Simulation summary

Compound & Space group & System & Method & Remark & Result & experimental value \\
\hline
MgSi9C9(0001) & P3m1, #156 & - & DFT (PBEsol) & may be polar & surface energy 1.85 J/m² & - \\
Gd4Al4O11 & Pm & - & r2SCAN meta-GGA & - & formation energy -3.40 eV per atom & - \\
Tb5YN4 & Cm, #8 & - & r2SCAN meta-GGA & - & highest vibration at Γ, without the longitudinal shift 433 cm⁻¹; lowest optical vibration 98 cm⁻¹; frequency of Y in step with its own copies 175 cm⁻¹ & - \\
Cu37Ga9Si6 & R3m, #160 & - & r2SCAN meta-GGA & - & ratio of the second-greatest to the greatest of the three principal plasma energies 0.97; share of sunlight that a flat surface absorbs 31 %; transmittance of daylight through a film 10 nm thick 18 %; plasmonic quality −ε1/ε2 at 633 nm 0.57; reflectance at 633 nm 70 %; contrast of the reflectance between polarisations at 633 nm 2 points & - \\
Ba2AuBi & Fm-3m & - & r2SCAN+rVV10 & - & volume 35.5 Å³ per atom & - \\
SbAsTe3 & Pnma & - & phonons at Γ and the response to a field (r2SCAN+rVV10) & - & static permittivity, as AMSET was given it 84.6; polar phonon's effective energy 15 meV & - \\
Be4AlAsSe4(310) & Cmc21, #36 & - & r2SCAN meta-GGA & - & surface energy 0.51 J/m² & - \\
chalcopyrite AgInTe2 & - & temperature: 300 & Boltzmann equation in r2SCAN+rVV10 & - & mean lattice thermal conductivity at 300 K by the Boltzmann equation in r2SCAN 1.60 W/(m K); lattice thermal conductivity in its worst direction at 300 K by the Boltzmann equation in r2SCAN 1.55 W/(m K); ratio of the best direction's lattice thermal conductivity to the worst's at 300 K by the Boltzmann equation in r2SCAN 1.08; mean width of the phonons, as a share of their frequency, at 300 K by the Boltzmann equation in r2SCAN 5.00 %; share of the lattice thermal conductivity that is tunnelling between modes at 300 K by the Boltzmann equation in r2SCAN 6.00 % & thermal conductivity = 1.55 W/(m K) (chalcopyrite) \\
RbGaSi7Te12 & P1, #1 & - & HSE06 hybrid DFT & - & formation energy -0.25 eV per atom & - \\
Y2ScIrS6 & P21/c, #14 & - & r2SCAN meta-GGA & - & bulk modulus 96 GPa & - \\
Tl2InAsS3 & P213, #198 & temperature: 300 & Boltzmann equation in PET-MAD, on a structure that the potential relaxed and DFT didn't & - & mean width of the phonons, as a share of their frequency, at 300 K by the Boltzmann equation in a learned potential 9.83 % & - \\
TlBi & P21/m, #11 & - & r2SCAN meta-GGA & - & bulk modulus 27 GPa & - \\